Simulation summary

When trigonal YAl2Ge2 (P-3m1) is calculated with DFT (LDA), the computed band gap E_g is 0.0 eV.
When a nanosheet of monoclinic Hf2S3Se (Cm) (1-layer) is calculated with DFT (LDA), the computed smallest valence-to-conduction band gap at the same k-point is 0.787 eV.